Simulation summary

Q: What does HISS give for the (112̄0) surface plane of Pd₂Cu₇ in No. 162 (6.8 Å thick)?
A: The theoretical band gap E_g is 0.0 eV.

Task: estimate the MACE-MPA-0 (machine-learned potential) result for a neutral silver-on-aluminum antisite defect in Ag₄Al₃ in No. 146 (28-atom supercell, Ag-rich conditions).
Answer: defect formation energy -0.2 eV

Q: What does HSE12s give for Y₆Zn₅Al in No. 65?
A: The near-Fermi-level density of states (DOS, window half-width ≈ 0.4 eV) is 0.642 states/eV per atom.

Q: What does HISS give for the (110) surface of CaPtP in Pmc21 (11.5 Å film)?
A: The EA is 3.4 eV.

Q: What does r²SCAN give for a neutral tin vacancy in Ba₃PbSn₂O₉ in No. 164 (30-atom host supercell, chemical potentials taken from the elemental phases)?
A: The defect formation energy is 12.3 eV.

Q: What does GGA-PBEsol give for a (110)-cut slab of VPt₈ (~12 Å thick)?
A: The unit-cell parameter a is 3.861 Å, the lattice constant b is 11.72 Å, the average distance from each atom to its closest neighbor is 2.647 Å and the out-of-plane distance between the outermost atoms is 9.605 Å.

Task: estimate the GGA-PBEsol result for a neutral manganese vacancy in ZrMnFeP₂ in No. 119 (supercell size: 25 atoms).
Answer: average outward breathing displacement of the defect's nearest neighbours -0.117 Å and maximum change in position of a host atom 0.117 Å

Q: What does vdW-DF-C09 give for RuNiSi in No. 62?
A: The formation energy from the elements is -0.5 eV/atom.

Task: estimate the vdW-DF2 result for Ru₂Ir₉Co in No. 123 (remark: doubtful).
Answer: highest spin magnetic moment among all atomic sites 0.005 Bohr magnetons

Q: What does HISS+SOC give for Sr₂ZnPBi in No. 11 (remark: doubtful)?
A: The electron band mass is 0.13 mₑ.

Task: estimate the rev-vdW-DF2 result for CaPS3 in C2/m.
Answer: lowest q = 0 optical phonon frequency ν_opt (minus sign if imaginary) -41.99 cm⁻¹

Q: What does r2SCAN+rVV10 give for the (100) surface plane of CoVO₄ in No. 12 (5.5 Å thick)?
A: The EA is 6.7 eV.

Q: What does MS-PBEl give for CaMgLa₄S₆ in No. 10?
A: The formation energy from the elements is -2.0 eV/atom.

Task: estimate the GGA-PBEsol result for magnesium substituting for copper in Ag₂CuAlSe₄ in No. 82 (on 1 of 4 sublattice sites).
Answer: near-Fermi-level density of states (DOS, window half-width ≈ 0.4 eV) 0.565 states/eV per atom

Task: estimate the HSE result for CaMgTi₄O₈ in No. 38.
Answer: V/N 10 Å3/atom

Task: estimate the HSE result for a (110)-cut slab of Zr₂TiCu (thickness ≈ 11 Å, Mn substituted for the outermost Cu) (remark: doubtful).
Answer: near-Fermi-level density of states (DOS, window half-width ≈ 0.2 eV) 0.786 states/eV per atom